Within r²SCAN, Ra₂Mn₂OSe₂F₂ (I4/mmm, no. 139) is found to have a NN Mn–O separation of 2.14 Å, a NN Ra–F separation of 2.71 Å and a NN Mn–Se separation of 2.82 Å. Within r²SCAN, Ba₂PtAu₃ intermetallic (Pmm2, no. 25) is found to have a NN Pt–Au separation of 2.70 Å, a nearest-neighbour Au–Au distance of 2.77 Å, a NN Ba–Au separation of 3.38 Å and a NN Ba–Pt separation of 3.38 Å. C₈H₁₂CdN₈O₄ (P2₁/c, no. 14) was studied in r2SCAN+rVV10, where its NN O–H separation equals 0.97 Å, its NN C–H separation equals 1.08 Å, its nearest-neighbour N–N distance equals 1.31 Å, its NN C–N separation equals 1.34 Å, its nearest-neighbour C–C distance equals 1.38 Å and its NN Cd–N separation equals 2.31 Å. CaY₂ScS₄ (calcium yttrium scandium sulfide) (P2/m, no. 10) was studied in r²SCAN, where its NN Sc–S separation equals 2.68 Å, its NN Y–S separation equals 2.73 Å and its NN Ca–S separation equals 2.74 Å. Within r²SCAN, Ca₅PaN₅ (calcium protactinium nitride) (C2/m, no. 12) is found to have a NN Pa–N separation of 2.31 Å and a NN Ca–N separation of 2.40 Å. Within r2SCAN+U+rVV10, KCoFe₂Br₈ (potassium cobalt iron bromide) (P1, no. 1) is found to have a NN Fe–Br separation of 2.32 Å, a NN Co–Br separation of 2.50 Å and a NN K–Br separation of 3.21 Å. Within r²SCAN, La₃Rh₄Ga₄ intermetallic (I-43m, no. 217) is found to have a NN Rh–Ga separation of 2.40 Å and a NN La–Ga separation of 3.16 Å. Within r²SCAN, Y₆GeSi₂Se₃ (C2/m, no. 12) is found to have a NN Y–Si separation of 2.86 Å, a NN Y–Ge separation of 2.87 Å and a NN Y–Se separation of 2.98 Å.